tetragonal ordered Mg0.2Hg0.8S0.2Te0.8 (space group I-4m2, tetragonal) was studied in DFT (PBEsol) (remark: without LO-TO splitting), where its highest Γ-point phonon frequency equals 267 cm^-1.
Within SOGGA11, AgCuZnSiS4 (space group I-4) (remark: without LO-TO splitting) is found to have a highest Γ-point phonon frequency of 500 cm^-1.